Computed values

- InGaZnO4 in a low-density amorphous state at 5.24 g/cm³, In atom (bonded to 5 O; 3.90 Å from the defect) at an O vacancy (charge 0; the missing O was bonded to 1 Ga and 2 Zn; nearest metals Zn at 1.4 Å, Zn at 1.6 Å, Ga at 1.6 Å, Zn at 3.5 Å and Ga at 3.6 Å): r2SCAN (remark: not checked against measurements; a learned potential made the glass; with the core hole its sign may differ) initial-state ΔBE(In 1s) vs. the In mean in the defect-free film 0.00 eV, In 1s binding energy shift in the initial-state approximation, relative to the same atom without the defect -0.04 eV